DFT (r2SCAN) gives ordered In$_{0.5}$Ga$_{0.25}$Al$_{0.25}$Sb in R3m, no. 160 a ΔE$_{f}$ of -0.22 eV/atom. rev-vdW-DF2 gives MoVPtSe$_{6}$ in Cm, no. 8 a ΔE$_{f}$ of -0.52 eV/atom. PET-OMat-S (machine-learned potential) predicts that In2Ga2B4AsP7 in P1 (P1 order with 32% unlike pairs) (remark: doubtful: a label or description may not fit the structure that was computed) has a ΔE$_{f}$ of -0.12 eV/atom. DFT-PBEsol predicts that Al$_{3}$Co$_{2}$Ce in P6/mmm, no. 191 has a ΔE$_{f}$ of -0.44 eV/atom. MACE-MPA-0 (machine-learned potential) predicts that Al$_{3}$In$_{3}$P$_{5}$Sb in P3m1, no. 156 has a ΔE$_{f}$ of -0.31 eV/atom. SCAN+rVV10 predicts that ordered InP$_{0.5}$As$_{0.5}$ in P$\bar{3}$m1, no. 164 (P$\bar{3}$m1 ordering, 12% unlike pairs) (remark: doubtful: it includes the strain energy of another functional's geometry) has a ΔE$_{f}$ of -0.01 eV/atom. DFT (LDA) predicts that Sc3CoZn2 in P4/mmm has a ΔE$_{f}$ of -0.39 eV/atom. PET-OMat-S (machine-learned potential) predicts that Y$_{2}$PrMg$_{5}$ in I4/mmm, no. 139 has a ΔE$_{f}$ of -0.10 eV/atom. DFT (r2SCAN) predicts that IrNb in Pnma, no. 62 has a ΔE$_{f}$ of -0.52 eV/atom. DFT (r2SCAN) predicts that Pt2FeSi in Fmmm has a ΔE$_{f}$ of -0.46 eV/atom. DFT (LDA) predicts that InSb5Te9 in P3m1 (remark: doubtful: it includes the strain energy of another functional's geometry) has a ΔE$_{f}$ of -0.13 eV/atom. DFT (LDA) predicts that Mo$_{2}$As$_{2}$P in Cm, no. 8 (remark: doubtful: it includes the strain energy of another functional's geometry) has a ΔE$_{f}$ of -0.34 eV/atom. SOGGA gives Zr$_{6}$C in P$\bar{3}$1m, no. 162 a ΔE$_{f}$ of -0.22 eV/atom. r²SCAN+rVV10 predicts that CO$_{2}$ (carbon dioxide) in Cmce, no. 64 has a ΔE$_{f}$ of -1.40 eV/atom. DFT-PBEsol predicts that Ga$_{2}$In$_{2}$NSb$_{3}$ in P3m1, no. 156 has a ΔE$_{f}$ of 0.26 eV/atom. TPSS predicts that PdK$_{2}$S$_{2}$ in Cmc2$_{1}$, no. 36 (remark: doubtful: it includes the strain energy of another functional's geometry) has a ΔE$_{f}$ of -0.88 eV/atom.